{"formula": "β-Si3N4(0001) with 6.0 NH2 and 6.0 NH per nm²", "case": "band of the N-H stretch of hydrogen-bonded NH bonded to two Si (one mode per cell) at the reacting site after the step N-H* + B2H6 → N-B2H5* + H2, 1.5 nm² cell", "xc": "DFT-PBEsol", "remark": "not checked against measurements; the product may have lower forms", "per-cell infrared absorption intensity for light polarized normal to the surface [km/mol]": 32}
{"formula": "α-cristobalite SiO2(101) with 4.9 single silanols per nm²", "case": "band of the O-H stretch of OH bonded to Hf (the highest in wavenumber of 3 such; one mode per cell) at the reacting site before the step Hf-O-H* + InMe3 → Hf-O-InMe2* + CH4 (earlier: HfCl4 binds at O-H and loses Cl as HCl, then H2O replaces the grafted group's Cl with OH, releasing HCl (three times)), 1.6 nm² cell", "xc": "rev-vdW-DF2", "remark": "not checked against measurements", "per-cell infrared absorption intensity for light polarized normal to the surface [km/mol]": 99}
{"formula": "Si(110) slab with H atoms on the remaining surface sites", "case": "band of the bend of SiH bonded to three Si (4 modes per cell) beside the reacting site before the step AsH3(g) → AsH2* + H* (at two bonded surface atoms (bare Ge and bare Ge)), 1.3 nm² cell", "xc": "DFT-PBEsol", "remark": "not checked against measurements", "per-cell infrared absorption intensity for light polarized normal to the surface [km/mol]": 1.5}
{"formula": "hydroxylated monoclinic HfO2(-111) with terminal and bridging OH densities of 2.3 and 2.3 nm⁻² respectively", "case": "band of the C-C stretch of CH3 bonded to C (mixed with the rock of CH3 bonded to C; the higher in wavenumber of 2 such; one mode per cell) at the reacting site after the step O-H* + Ru(EtCp)(dmpd) → O-Ru(EtCp)* + Hdmpd (dmpd = 2,4-dimethylpentadienyl), 1.3 nm² cell", "xc": "r²SCAN+rVV10", "remark": "not checked against measurements; the product may have lower forms", "per-cell infrared absorption intensity for light polarized normal to the surface [km/mol]": 1.1}
{"formula": "bare Mo(110)", "case": "band of the C-H stretch of CH3 bonded to C (the higher in wavenumber of 2 such; one mode per cell) at the reacting site before the step Et* → CH2=CH2* + H* (earlier: Et is adsorbed alone), 1.1 nm² cell", "xc": "rev-vdW-DF2", "remark": "not checked against measurements", "per-cell infrared absorption intensity for light polarized normal to the surface [km/mol]": 7.2}
{"formula": "clean (0001) surface of ruthenium", "case": "band of the C-O stretch of CO bonded to W (the higher in wavenumber of 2 such; one mode per cell) at the reacting site after the step W(CO)5* → W(CO)4* + CO* (earlier: W(CO)6 dissociates at its bond to CO), 1.0 nm² cell", "xc": "DFT-PBEsol", "remark": "not checked against measurements; the product may have lower forms", "per-cell infrared absorption intensity for light polarized normal to the surface [km/mol]": 620}
{"formula": "hydroxylated α-Al2O3(0001), with 15.3 bridging OH per nm²", "case": "band of the C-C stretch of CH3 bonded to C (one mode per cell) at the reacting site after the step O-SiMe3* + ZnEt2 → O-ZnEt* + SiMe3Et (earlier: SiMe3(NMe2) binds at O-H and loses NMe2 as HNMe2), 1.4 nm² cell", "xc": "r²SCAN+rVV10", "remark": "not checked against measurements; the product may have lower forms", "per-cell infrared absorption intensity for light polarized normal to the surface [km/mol]": 1.0}
{"formula": "amorphous InGaZnO4 surface carrying 6.9 × 10¹⁴ OH/cm²", "case": "band of the symmetric Si-O stretch of O bonded to Ga and Si (mixed with the Ga-O stretch of O bonded to Ga and Si; one mode per cell) at the reacting site after the step O-H* + O-SiH2(NEt2)* → (O)2SiH2* + HNEt2 (earlier: SiH2(NEt2)2 binds at O-H and loses NEt2 as HNEt2), 1.2 nm² cell", "xc": "rev-vdW-DF2", "remark": "not checked against measurements; one small patch, and a learned potential made the glass; the product may have lower forms", "per-cell infrared absorption intensity for light polarized normal to the surface [km/mol]": 94}